With SevenNet-l3i5 (machine-learned potential), we obtain for Cr6InP (Pm-3) a G<sub>VRH</sub> of 78.36 GPa, a Hill-averaged Young's modulus of 216.6 GPa, an elastic stiffness constant C<sub>11</sub> of 445.1 GPa, an elastic stiffness constant C<sub>12</sub> of 237.6 GPa, an elastic stiffness constant C<sub>44</sub> of 64.86 GPa and an isotropic Poisson ratio (VRH) of 0.382. With PBEsol, we obtain for RuTiTaO6 (P42nm) (-1.5% biaxial strain in the (001) plane) an average volume per atom of 11 Å³ per atom. With r²SCAN+D3(BJ)-ATM, we obtain for Zr3Ti3CN2 (P31m) a computed energy gap of 0.0 eV. With r2SCAN, we obtain for γ-MoC (P-6m2) a bulk elastic modulus of 363 GPa. With MACE-MPA-0 (machine-learned potential), we obtain for inverse Heusler Fe<sub>2</sub>CoGe an E<sub>form</sub> of -0.1 eV per atom. Calculations on Ti<sub>5</sub>CrN<sub>6</sub> (C2/m) with HSE06 (remark: not the ground state) yield a computed energy gap of 0.0 eV. With PBEsol+SOC, we obtain for YHfSb (P4/nmm) a N(E) within ~0.2 eV of E<sub>F</sub> of 0.845 states/eV per atom. Calculations on Ag<sub>2</sub>Cu<sub>3</sub>CoSn<sub>2</sub> (Pm) with LDA (remark: doubtful: it includes the strain energy of another functional's geometry) yield an E<sub>form</sub> of 0.1 eV per atom. Calculations on Sc<sub>6</sub>AsN<sub>5</sub> (P31m) (biaxially strained by +0.5% in the (0001) plane) with PBEsol yield an average volume per atom of 15 Å³ per atom. Calculations on LuAu<sub>2</sub>Sn (Fm-3m) with PBEsol yield a N(E) within ~0.4 eV of E<sub>F</sub> of 0.337 states/eV per atom and a maximum phonon frequency at Γ (simulation cell) of 118.8 1/cm. With r2SCAN, we obtain for Ti<sub>4</sub>Mn<sub>3</sub>Fe (I4/mmm) (-0.8% [001] uniaxial strain) an average lateral strain of 0.193 %. Calculations on Sc<sub>3</sub>Al (Pm-3m) with GW (G₀W₀@PBEsol) yield a computed energy gap of 0.0 eV. Calculations on Ti2CoPd2Si4 (P-3m1) (-0.8% uniaxial strain along [11-20]) with PET-OMAD-S (machine-learned potential) yield a strain energy per atom of 0.359 meV atom⁻¹ and a tension-positive uniaxial stress of -0.906 GPa. Calculations on CoSnBr<sub>6</sub> (R-3) with AM05 yield a net magnetic moment μ of 0.4 μ_B/atom. With WC, we obtain for Hg2Zn3Te5 (R3m) an E<sub>form</sub> of -0.2 eV per atom. Calculations on Sn<sub>3</sub>S<sub>2</sub>Se<sub>2</sub>Te<sub>2</sub> (P3m1) with HSE12 yield a N(E) within ~0.2 eV of E<sub>F</sub> of 0.095 states/eV per atom.